{"compound": "Al₂NP", "space_group": "Pmc2₁", "system": "(110) face, slab thickness = 6.0 Å", "method": "HISS", "E_vac − E_VBM [eV]": 6.34}
{"compound": "Hf4ZrSe10", "space_group": "C2/m", "system": "sheet, 1 layer", "method": "rVV10", "E_vac − E_VBM [eV]": 5.69}
{"compound": "Cd₄ZnS₄Se", "space_group": "R3m", "system": "(11-20) face, slab thickness = 6.1 Å", "method": "DFT (PBEsol)", "E_vac − E_VBM [eV]": 5.83}
{"compound": "uranyl metaborate", "system": "Zn substitutional on B in a sheet, 1 of 6 replaced", "method": "HISS", "remark": "doubtful", "E_vac − E_VBM [eV]": 9.56}
{"compound": "Zn₂OSe", "space_group": "I-42d", "system": "(110) face, slab thickness = 3.6 Å", "method": "DFT (PBEsol)", "E_vac − E_VBM [eV]": 6.15}
{"compound": "ordered Cs₀.₄Li₀.₆I", "space_group": "C2/m", "system": "(010) face, slab thickness = 9.3 Å", "method": "HSE03+SOC", "E_vac − E_VBM [eV]": 6.04}
{"compound": "lanthanum nickel oxide (La₂Ni₂O₅)", "space_group": "P4₂/m", "system": "(101) face, slab thickness = 8.3 Å", "method": "HSE06 hybrid DFT", "E_vac − E_VBM [eV]": 5.35}
{"compound": "SiBiTe3", "system": "sheet", "method": "mTASK", "E_vac − E_VBM [eV]": 5.47}
{"compound": "magnesium cadmium zinc telluride (MgCdZn₃Te₅)", "space_group": "Imm2", "system": "(100) face, slab thickness = 8.8 Å", "method": "r2SCAN meta-GGA", "E_vac − E_VBM [eV]": 5.54}
{"compound": "InGa3Al2As6", "space_group": "C2", "system": "(100) surface, 18.2 Å film", "method": "DFT (PBEsol)", "E_vac − E_VBM [eV]": 5.07}
{"compound": "Ga₃B₂P₃Sb₂", "space_group": "R3m", "system": "(11-20) face, slab thickness = 5.6 Å", "method": "DFT-LDA", "E_vac − E_VBM [eV]": 5.04}
{"compound": "mercury thallium chloride (HgTlCl)", "system": "film, in (100) orientation,, ~9 Å thick, indexed on the ordered crystal's axes, outermost Cl replaced by I", "method": "HSE06 hybrid DFT", "E_vac − E_VBM [eV]": 5.24}